First-principles data

At the r²SCAN on HSE06 geometries level, a Be substitutional on Ga neighboring an O substitutional on As in ZB gallium monoarsenide (charge -1, spin 1/2, about Cs symmetry, nucleus: As with 4 Ga at 2.46 Å, 6.21 Å from the atom with the most spin, mean of 2 alike) (remark: this charge is never the stable one) shows a net spin within the atom's Voronoi cell of 0.018 electrons.

At the r²SCAN+rVV10 level, the band of the Si-O stretch of O bonded to Hf and Si (one mode per cell) at the reacting site after the step O-H* + SiH3(NSi2H6) → O-SiH3* + disilazane on hydroxylated m-HfO$_{2}$(-111) with 2.3 terminal and 2.3 bridging OH groups per nm² (A$_{cell}$ = 1.3 nm²) (remark: such values missed their lab check in r2SCAN+rVV10; the product may have lower forms) shows a harmonic vibrational frequency of 876 cm⁻¹ and a harmonic frequency of the deuterated isotopologue (D replacing H) of 871 cm⁻¹.

According to HSE06 ΔSCF on r²SCAN+rVV10 geometries, a C atom (in C2H6Al; bonded to 3 H and Al; one of 2 alike) of reacted AlMe3 (split into C2H6Al (on Si) and CH3 (on Si)) on Si(111)-2×2 with adatoms plus rest atoms, clean (surface coverage 0.65 nm⁻²) (remark: its lab check passed, but had no case like this; the real surface's full reconstruction is left out; other products may be lower) has an E$_{B}$(C 1s) (adsorbate-free surface E$_{vac}$ = 0, calibrated to one experimental line) of 287.52 eV.

According to PBEsol on HSE06 geometries, Cd at a substitutional site in diamond-cubic germanium (at the measured lattice, charge 0, spin 1, about C3v symmetry, nucleus: Cd with 4 Ge at 2.51 to 2.57 Å, part of the defect, 2.57 Å from the atom with the most spin) (remark: probably depends on the cell's size; sensitive to the k-mesh; rough, as it's sensitive to the k-mesh; the isotropic part lacks core polarization) has an isotropic hyperfine parameter a(¹¹¹Cd) of 21.8 MHz and an axial part (A∥ − a$_{iso}$)/2 of the cadmium-111 hyperfine interaction of 16.2 MHz.

At the LAK ΔSCF on r²SCAN geometries level, a hydroxyl's O at interstitial H (charge -1; with two electrons trapped on metals) in amorphous In-Ga-Zn oxide (In:Ga:Zn = 3:2:1) (remark: a learned potential made the glass; without the cell's charged background, about 0.2 eV higher per unit of positive charge; most sites may ionize in a larger cell; some sites aren't minima in HSE06; some sites include a lasting rearrangement of the glass; most sites are probably less stable than at charge +1) shows an O 1s core-level binding energy shift relative to the O average in the defect-free film, averaged over the 6 sites bonded to 1 In and 1 Ga of 1.53 eV and a mean O 1s core-level binding-energy shift over the 3 sites bonded to 1 In, 1 Ga and 1 Zn (relative to the O mean in the defect-free film) of 0.80 eV.

At the HSE06 level, a Co interstitial defect in polar orthorhombic zirconium(IV) oxide (chemical potentials referenced to the elemental phases) (remark: a lower state may be missing; a hybrid suits this metal reservoir poorly; not checked against measurements) shows an energy of formation for net charge -2 with the electron chemical potential at the VBM of 13.29 eV and an energy of formation for net charge -3 with the electron chemical potential at the VBM of 18.54 eV.

At the BEEF-vdW on rescaled rev-vdW-DF2 geometries level, one indium atom incorporated on the silicon sublattice of TiSi at 0.7 Å below the Si/Ti-terminated (210) face (lattice parameters b < c < a, In relaxed off-site) (remark: the same calculation in rev-vdW-DF2 missed its lab check on pure metals) shows a formation energy of substitutional In at the Si site relative to InH$_{3}$(g) − 3/2 H$_{2}$(g) and Si(s) of -0.34 eV and an E$_{segr}$ from a like site at 5.0 Å depth to this site (negative if exothermic) of -0.87 eV.

At the HISS level, an O vacancy with 2 N in place of 2 O beside it near the interface of monoclinic HfO2(001) on amorphous SiO2 (0.2 Å inside the m-HfO$_{2}$ layer, measured from interface 1) (remark: one site in one model; involves a charge at which two N have bonded as N2 or its anion; the defect moves or rebonds away from this site; includes a wider rearrangement of the stack; its depth differs with its charge; the same calculation in HSE06 missed its lab check) shows a defect level (+6/+2) measured from the valence band edge of monoclinic HfO$_{2}$ of 2.86 eV.

According to r²SCAN, an O atom (bonded to 3 In and 1 Zn; 3.24 Å from the defect) at interstitial H (charge -1; as a hydroxyl; nearest metals Zn at 2.5 Å, In at 2.6 Å, In at 2.6 Å, Zn at 2.7 Å and In at 2.9 Å) in amorphous oxide of In and Zn in the atomic ratio 2:1 (remark: not checked against measurements; a learned potential made the glass; it may ionize in a larger cell; metals trap two of the electrons, and in HSE06 such forms are almost never as stable as charge +1; includes a lasting rearrangement of the glass; without the cell's charged background, about 0.2 eV higher per unit of positive charge; with the core hole its sign may differ) has an initial-state O 1s core-level shift (CLS) from the mean O binding energy in the defect-free film of 0.25 eV and an initial-state oxygen 1s core-electron binding energy minus that of the same atom without the defect of -0.12 eV.

According to dielectric-dependent range-separated hybrid r²SCAN, cobalt substituting for molybdenum next to one hydrogen adatom in free-standing monolayer 2H-MoS$_{2}$ has a lowest-energy charge state for a mid-gap Fermi level of 0.00 e, a highest thermodynamically stable charge state of 1 e and a lower limit of the stable charge-state range of -1 e.

According to HSE06 on r²SCAN geometries, the recoil ejection of O from the surface of surface-fluorinated bixbyite In$_{2}$O$_{3}$(111), 3.4 bridging F nm⁻² (momentum imparted along the outward normal to O lying 1.83 Å below the uppermost atom and held to the surface by 4 O-In bonds, 1.78 nm² surface cell at 0 K) (remark: not checked against measurements) has an unrelaxed removal energy of neutral O (all atoms fixed) of 6.29 eV.

At the r²SCAN on HSE06 geometries level, a Ta substitutional on Sn neighboring a Zn substitutional on Sn in rutile tin(IV) oxide (charge 0, spin 1/2, about Cs symmetry, nucleus: Sn with 6 O at 2.05 to 2.08 Å, 4.8 Å from the atom with the most spin, mean of 2 alike) (remark: the isotropic part lacks core polarization) shows an a$_{iso}$(¹¹⁹Sn) of 21.7 MHz and a ¹¹⁹Sn dipolar hyperfine coupling T (A∥ = a$_{iso}$ + 2T) of -0.62 MHz.

According to PBEsol on r²SCAN geometries, Sn on Si's site in NiSi2 in Fm-3m (rich limits set by the pure elements or spontaneous vacancies, ignoring other compounds) (remark: not checked against measurements) has a solution energy of Sn under Ni-rich conditions, relative to bulk Sn of 0.67 eV and a solution energy of Sn under Si-rich conditions, relative to bulk Sn of 1.34 eV.

According to LAK on r²SCAN+rVV10 geometries, Tc-substituted 2H-MoS$_{2}$ (P63/mmc, 4.17% of Mo replaced, N_Tc = 7.7×10²⁰ cm⁻³) (3D bulk layered phase, charge-neutral ordered dopants, undoped r2SCAN+rVV10 cell, mm2 dopant site, no spin-orbit) (remark: not checked against measurements; another form is close in energy, and other methods may prefer it) has a computed majority-spin in-gap impurity band centroid above the valence band edge of 0.58 eV, a computed E$_{bottom}$(in-gap impurity band, majority spin) − E$_{V}$ of 0.42 eV, a computed top of the spin-up (majority) in-gap impurity band, referenced to the valence band top of 0.65 eV, an occupancy of the majority-spin in-gap impurity band of 100 %, a Tc contribution to the majority-spin impurity band in the band gap of 30 % and an in-gap IB weight on the NN atoms of Tc (majority spin, ↑) of 15 %.

At the r²SCAN+rVV10//rev-vdW-DF2 level, TaI$_{5}$* → TaI$_{4}$* + I* over Al-terminated Al$_{3}$Ta(110) in the presence of 7.2 CH$_{3}$ per nm² (lateral cell area: 1.4 nm²) (remark: the same calculation in rev-vdW-DF2 missed its lab check on clean surfaces' barriers; the layer has a lower arrangement that the search missed; the layer rearranges into a higher form than its reference, and a lower one may exist; only an estimate, as no saddle converged; it binds differently on the clean surface) shows a transition-state destabilization relative to the clean surface, both energies referenced to the gas (positive = less stable) of 1.94 eV.

At the r²SCAN+rVV10 level, monoclinic (P21/c) Hf0.25Zr0.75O2 with Si on 6.25% of the cation sites (stress-free, one quasi-random Zr23Hf7Si2O64 cell) shows a Bader charge of Si (average) of 3.29 e, a Bader charge of Zr (average) of 2.68 e, a Bader charge of Hf (average) of 2.73 e and a Bader charge of O (average) of -1.36 e.